Simulation summary

- L12 trinickel aluminide(311), 4.2-Å-thick slab: PBEsol+DMFT largest lasting moment of a d shell in the paramagnet 0.386 μB, largest instantaneous moment of a d shell 1.002 μB, mass enhancement of the quasiparticles 2.162
- Sn$_{4}$VS$_{5}$Se$_{5}$ [P3m1], neutral Sn monovacancy (site 3 of 4), 45-atom host supercell: PBEsol+DMFT (remark: doubtful: the cells may differ in a second way, such as a distortion that only some of them made, so their differences needn't come from the stated change) largest lasting moment of a d shell in the paramagnet 1.918 μB, largest instantaneous moment of a d shell 2.383 μB
- AgV$_{4}$Te$_{8}$ [I-4m2], neutral antisite Ag on the Te sublattice (4-fold site), 26-atom host supercell: PBEsol+DMFT largest lasting moment of a d shell in the paramagnet 1.788 μB, largest instantaneous moment of a d shell 2.465 μB
- IrV [C2/m]: PBEsol+DMFT largest lasting moment of a d shell in the paramagnet 0.316 μB, largest instantaneous moment of a d shell 1.868 μB, mass enhancement of the quasiparticles 1.280
- Zn$_{13}$Fe [C2/m]: PBEsol+DMFT largest lasting moment of a d shell in the paramagnet 0.320 μB, largest instantaneous moment of a d shell 1.639 μB
- L12 Fe$_{3}$Ge: PBEsol+DMFT largest lasting moment of a d shell in the paramagnet 1.503 μB, largest instantaneous moment of a d shell 2.178 μB
- GaCoMn [I4mm]: PBEsol+DMFT largest lasting moment of a d shell in the paramagnet 3.005 μB, largest instantaneous moment of a d shell 3.286 μB
- Ga$_{3}$NiCo$_{2}$ [P4/mmm]: PBEsol+DMFT largest lasting moment of a d shell in the paramagnet 0.181 μB, largest instantaneous moment of a d shell 1.373 μB, mass enhancement of the quasiparticles 1.387